Simulation summary

| Compound | Symmetry | System | Method | DOS near EF (about ±0.4 eV) [states/eV per atom] |
|---|---|---|---|---|
| monoclinic Y6In3PN2 | C2/m | same cell size and shape as Sc6In3PN2 | r2SCAN | 0.391 |
| cubic La6Sc2SO | Fm-3m | - | WC | 1.311 |